{"compound": "MgZn3S2Se2", "space_group": "No. 156", "method": "r2SCAN meta-GGA", "enthalpy of formation [eV atom⁻¹]": -1.08}
{"compound": "Be3MnAu3Hg", "space_group": "No. 146", "system": "under biaxial strain of +3% in the (0001) plane", "method": "GGA-PBE", "calculated E_gap [eV]": 0.00}
{"compound": "fluorite-type cobalt disilicide", "method": "r2SCAN meta-GGA", "remark": "without LO-TO splitting", "highest Γ-point phonon frequency [cm⁻¹]": 348}
{"compound": "Hf3ZrCo2", "space_group": "No. 227", "method": "GGA-PBE", "average volume per atom [Å³/atom]": 18.3}
{"compound": "CdHgTe2", "space_group": "No. 156", "system": "-3% strain along the [11-20] axis, no transverse cell relaxation", "method": "PBEsol+D3", "energy difference ΔE with respect to the unstrained lattice [meV per atom]": 6.787, "uniaxial stress σ (positive in tension) [GPa]": -2.247}
{"compound": "V3B2", "space_group": "P4/mbm", "system": "+3% shear strain between [001] and [100]", "method": "BLYP", "density of states within about 0.2 eV of the Fermi energy [states/eV per atom]": 0.361}
{"compound": "beta-PtAl", "system": "under biaxial strain of +0.75% in the (001) plane", "method": "r2SCAN meta-GGA", "density of states within about 0.2 eV of the Fermi energy [states/eV per atom]": 0.319, "energy difference ΔE with respect to the unstrained lattice [meV per atom]": 1.065, "average in-plane stress (σxx + σyy)/2 (tensile > 0) [GPa]": 0.829}
{"compound": "PbCdSe2", "space_group": "P3m1", "method": "revPBE", "calculated E_gap [eV]": 1.11}